First-principles data

Formula  Symmetry  System  Theory  Remark  Result
hcp cadmium metal  No. 194  (10-10) slab, film 10.2 angstroms in thickness  WC  doubtful  D(E) averaged from about 0.2 eV below to about 0.2 eV above E$_{F}$ 0.331 states/eV per atom
MoVS$_{4}$  No. 51  freestanding sheet, number of layers: 3  DFT (LDA)  -  D(E) averaged from about 0.2 eV below to about 0.2 eV above E$_{F}$ 0.510 states/eV per atom
CsMn2P2  I4/mmm  (101) surface, 11.1 Å film  DFT (LDA)  -  D(E) averaged from about 0.2 eV below to about 0.2 eV above E$_{F}$ 0.564 states/eV per atom; degree of spin polarisation around E$_{F}$ -54.32 %; largest local spin magnetic moment μ$_{spin}$ 3.399 Bohr magnetons
copper  -  (0001)-cut slab, approximately 14 Å thick, with Co on the outermost Cu sites  optB88-vdW  -  D(E) averaged from about 0.2 eV below to about 0.2 eV above E$_{F}$ 0.742 states/eV per atom; degree of spin polarisation around E$_{F}$ -56.87 %; largest local spin magnetic moment μ$_{spin}$ 1.676 Bohr magnetons
LaNiC2  Amm2  (010) surface, 6.9 Å film  vdW-DF-cx  -  D(E) averaged from about 0.2 eV below to about 0.2 eV above E$_{F}$ 0.558 states/eV per atom
AlB2-type scandium diboride  No. 191  (11-20) slab, film 10.9 angstroms in thickness  DFT-PBEsol  doubtful  D(E) averaged from about 0.2 eV below to about 0.2 eV above E$_{F}$ 0.371 states/eV per atom
MnFe  No. 123  (101) slab, film 11.9 angstroms in thickness  DFT (LDA)  doubtful  D(E) averaged from about 0.2 eV below to about 0.2 eV above E$_{F}$ 1.315 states/eV per atom
Ti  P6/mmm  (10-10) surface, 10.6 Å film  DFT-PBE  -  D(E) averaged from about 0.2 eV below to about 0.2 eV above E$_{F}$ 1.320 states/eV per atom
RuCoAl2  P4/mmm  (110) surface, 8.2 Å film  DFT-PBEsol  -  D(E) averaged from about 0.2 eV below to about 0.2 eV above E$_{F}$ 0.937 states/eV per atom
beta-iron monoboride  -  (001) slab, film 8.0 angstroms in thickness  DFT-PBE  -  D(E) averaged from about 0.2 eV below to about 0.2 eV above E$_{F}$ 0.639 states/eV per atom; degree of spin polarisation around E$_{F}$ -33.24 %; largest local spin magnetic moment μ$_{spin}$ 1.963 Bohr magnetons
HfSeTe  No. 156  freestanding sheet, number of layers: 2  rev-vdW-DF2  -  D(E) averaged from about 0.2 eV below to about 0.2 eV above E$_{F}$ 0.156 states/eV per atom
AgCuNiSn  No. 216  (110) slab, film 6.6 angstroms in thickness  DFT-PBE  -  D(E) averaged from about 0.2 eV below to about 0.2 eV above E$_{F}$ 0.517 states/eV per atom
CSi3  P3m1  -  RPBE  -  D(E) averaged from about 0.2 eV below to about 0.2 eV above E$_{F}$ 0.207 states/eV per atom; mean magnitude of the group velocity on the Fermi surface 4.784 10⁵ m/s
IrV  -  (110)-cut slab, approximately 8 Å thick, with Pt on the outermost Ir sites  DFT (LDA)  -  D(E) averaged from about 0.2 eV below to about 0.2 eV above E$_{F}$ 1.354 states/eV per atom; largest local spin magnetic moment μ$_{spin}$ 0.000 Bohr magnetons
TiSn$_{2}$Se$_{6}$  No. 148  -  DFT (LDA)  -  D(E) averaged from about 0.2 eV below to about 0.2 eV above E$_{F}$ 0.474 states/eV per atom
PtCu$_{5}$  No. 164  (10-10) slab, film 6.8 angstroms in thickness  DFT-PBEsol  -  D(E) averaged from about 0.2 eV below to about 0.2 eV above E$_{F}$ 0.393 states/eV per atom
Zr$_{2}$BC  No. 166  (10-10) slab, film 5.8 angstroms in thickness  WC  -  D(E) averaged from about 0.2 eV below to about 0.2 eV above E$_{F}$ 0.693 states/eV per atom
HfTiMo$_{2}$Si$_{4}$  No. 12  (100) slab, film 18.8 angstroms in thickness  DFT-PBEsol  doubtful  D(E) averaged from about 0.2 eV below to about 0.2 eV above E$_{F}$ 0.370 states/eV per atom
NaCl-type indium(III) phosphide  -  (110) slab, film 9.8 angstroms in thickness  DFT-r2SCAN  -  D(E) averaged from about 0.2 eV below to about 0.2 eV above E$_{F}$ 0.468 states/eV per atom
RhCo  R-3m  (10-11) surface, 9.0 Å film  DFT-PBEsol  -  D(E) averaged from about 0.2 eV below to about 0.2 eV above E$_{F}$ 1.455 states/eV per atom; degree of spin polarisation around E$_{F}$ -18.87 %; largest local spin magnetic moment μ$_{spin}$ 1.827 Bohr magnetons
body-centered cubic molybdenum  -  (110) slab, film 11.2 angstroms in thickness  WC  -  D(E) averaged from about 0.2 eV below to about 0.2 eV above E$_{F}$ 0.835 states/eV per atom
Cu$_{3}$Sn  No. 194  (0001) slab, film 6.5 angstroms in thickness  WC  -  D(E) averaged from about 0.2 eV below to about 0.2 eV above E$_{F}$ 0.444 states/eV per atom
MnP-type chromium monophosphide  -  (001) slab, film 5.9 angstroms in thickness  DFT-PBE  doubtful  D(E) averaged from about 0.2 eV below to about 0.2 eV above E$_{F}$ 1.390 states/eV per atom
elemental silver  No. 225  (001) slab, film 12.4 angstroms in thickness  SCC-DFTB (tight binding)  -  D(E) averaged from about 0.2 eV below to about 0.2 eV above E$_{F}$ 0.326 states/eV per atom